First-principles data

We ran r2SCAN ΔSCF on r2SCAN+rVV10 geometries on a surface Ti atom (bonded to 5 N, and to F of the adsorbate; 0.1 Å above the adsorbate-free surface's top heavy atom; one of 2 alike) beside reacted XeF2 (split into Xe (on Ti) and 2 × F (on Ti)) on bare TiN(100) surface (coverage 0.86 per nm²) (remark: its lab check passed, but had no case like this; its calibration, in a metal, may not carry over; other products may be lower) and found that its core-level Ti 2p3/2 binding energy (from the Fermi level, calibrated to one measured line) is 455.65 eV.
We ran PBEsol ΔSCF on r2SCAN+rVV10 geometries on a surface Ti atom (bonded to 8 Si, and to Cl and Si of the adsorbate; 0.1 Å above the adsorbate-free surface's top heavy atom; one of 2 alike) beside reacted Si2Cl6 (split into Cl2Si2 (on Si and Ti), 3 × Cl (on Ti) and Cl (on Si and Ti)) on bare C54-TiSi2(001) (coverage 0.64 per nm²) (remark: its lab check passed, but had no case like this; the thin slab distorts; the surface is metastable, as it has a lower form; its calibration, in a metal, may not carry over; other products may be lower) and found that its core-level Ti 2p3/2 binding energy (from the Fermi level, calibrated to one measured line) is 454.10 eV.
When a surface Ti atom (bonded to 5 O, and to N of the adsorbate; 1.0 Å below the adsorbate-free surface's top heavy atom) beside the adsorbed product of the step Hf(NMe2)4 → Hf(NMe2)3* + NMe2* on pristine (110) facet of rutile-type TiO2 (coverage 0.87 per nm²) is calculated with HSE06 ΔSCF on r2SCAN+rVV10 geometries (remark: its lab check passed, but had no case like this; its calibration, in a metal, may not carry over; the product may have lower forms; less sure, as electrons probably drifted into a level that the hole pulls down; less sure for a transition metal in a compound), the core-level Ti 2p3/2 binding energy (from the vacuum level of the adsorbate-free surface, calibrated to one measured line) is 463.49 eV.
We ran PBEsol ΔSCF on r2SCAN geometries on the mean line of the regular Ti atoms inside the electrode in a stack of (001)-oriented monoclinic HfO2 between two (111)-oriented TiN electrodes (remark: one small model of the interface) and found that its core-level Ti 2p3/2 binding energy (from the Fermi level, calibrated to one measured line) is 455.64 eV.